w-AlN:B with B at 12.5% of cation sites, zero stress, single Al42B6N48 SQS, monodomain state by DFT-LDA (remark: the same calculation in r2SCAN+rVV10 missed its lab check) → piezoelectric charge coefficient (d33) 5.1 pm/V, piezoelectric charge coefficient (d31) -2.1 pm/V, piezoelectric charge coefficient (d15) -2.2 pm/V, effective piezoelectric coefficient d33,f of a clamped film along c 3.78 pm/V
wurtzite AlN with Ca on 2.08% of the cation sites and O on 2.08% of the anion sites, zero stress, single Al47CaN47O SQS, monodomain state by DFT (PBEsol) (remark: the same calculation in r2SCAN+rVV10 missed its lab check) → piezoelectric charge coefficient (d33) 6.6 pm/V, piezoelectric charge coefficient (d31) -2.7 pm/V, piezoelectric charge coefficient (d15) -3.3 pm/V, effective piezoelectric coefficient d33,f of a clamped film along c 4.84 pm/V
wurtzite Al0.75Sc0.25N with Ca on 2.08% of the cation sites and Zr on 2.08% of the cation sites, stress-free, one quasi-random Al34Sc12ZrCaN48 cell, single domain by r2SCAN meta-GGA (remark: the same calculation in r2SCAN+rVV10 missed its lab check) → piezoelectric charge coefficient (d33) 14.5 pm/V, piezoelectric charge coefficient (d31) -5.4 pm/V, piezoelectric charge coefficient (d15) -2.8 pm/V, effective piezoelectric coefficient d33,f of a clamped film along c 8.82 pm/V
wurtzite Al0.67Sc0.33N with Hf on 6.25% of the cation sites and compensating vacancies on 2.08% of the cation sites, stress-free, one quasi-random Al28Sc16Hf3N48 cell, single domain by r2SCAN+rVV10 (remark: this method missed its lab check) → piezoelectric charge coefficient (d33) 27.7 pm/V, piezoelectric charge coefficient (d31) -9.8 pm/V, piezoelectric charge coefficient (d15) -2.0 pm/V, effective piezoelectric coefficient d33,f of a clamped film along c 14.22 pm/V